DFT results

* Mg2Zn5Ga4 (Immm): r2SCAN abs(CQ) for Ga 3.45 MHz, highest Ga NQR frequency 1.78 MHz
* Ti5TaIn2 (I4/mmm): r2SCAN abs(CQ) for In 153 MHz, highest In NQR frequency 25.5 MHz
* CaGaI3 (C2/m): r2SCAN+rVV10 abs(CQ) for Ga 4.15 MHz, highest Ga NQR frequency 2.13 MHz
* Ba2Zn3In4Ga (P-4m2): r2SCAN abs(CQ) for Ga 20.5 MHz, highest Ga NQR frequency 10.3 MHz
* CaNiO3 (I4/mcm): r2SCAN+U abs(CQ) for Ni 5.78 MHz, highest Ni NQR frequency 2.89 MHz
* NiHfTeO6 (P-31c): r2SCAN+U abs(CQ) for Hf 2062 MHz, highest Hf NQR frequency 442 MHz, Vzz at the Te nucleus 2.49 ×10²¹ V/m², asymmetry parameter of the electric field gradient at Te 0.00, Vzz at the O nucleus 11.0 ×10²¹ V/m², asymmetry parameter of the electric field gradient at O 0.54
* CrCo2Ni9 (P4/mmm): r2SCAN abs(CQ) for Co 52.3 MHz, highest Co NQR frequency 11.2 MHz
* ZrTi6Sn6 (P6/mmm): r2SCAN abs(CQ) for Ti 23.1 MHz, highest Ti NQR frequency 4.81 MHz